LDA+U gives a (0 0 1)-oriented NiTi2O5 surface (Cmcm, no. 63) (t_film = 14.8 Å) a maximum site-projected spin moment of 1.704 Bohr magnetons.
AM05 predicts that a (0 0 1)-oriented NaPoSe2 surface (I41/amd, no. 141) (t_film = 11.9 Å) has a density of states N(E) averaged over approximately EF ± 0.2 eV of 0.250 states/eV per atom.
DFT (r2SCAN) gives Hf2ZrN2 (R3m, no. 160) an atomic volume of 14.2 A^3/atom.
DFT (r2SCAN) predicts that a (11-20)-oriented SrPuO4 surface (R-3m, no. 166) (t_film = 7.8 Å) has a maximum site-projected spin moment of 3.216 Bohr magnetons.
DFT (r2SCAN) gives the neutral v_Ru defect (next to 6 Rh and 6 Ru) in Ru5Rh7 (P2/m, no. 10) (24-atom cell, Ru-rich growth conditions) a formation enthalpy of 2.35 eV.
hybrid DFT (HSE06) predicts that SnSbTe3 (P21/m, no. 11) has a calculated energy band gap of 0.00 eV.
DFT-LDA gives the (100) surface of Sc2Al3Ge2 (C2/m) (14.4 Å film) a density of states N(E) averaged over approximately EF ± 0.2 eV of 0.435 states/eV per atom.
optB86b-vdW gives a (0 1 0)-oriented SnGeBi2Se5 surface (Cm, no. 8) (t_film = 11.6 Å) an ionization energy of 4.84 eV.